Computed values

Task: estimate the r2SCAN with semicore states result for an O atom (bonded to 1 In, 1 Ga and 1 Zn at 1.82 to 2.12 Å) in a-InGaZnO₄ cooled at a rate of 3 × 10¹² K/s (quenched sample no. 5, free of defects) (remark: such values missed their lab check; a learned potential made the glass).
Answer: ¹⁷O NMR quadrupolar coupling parameter C_Q 3.77 MHz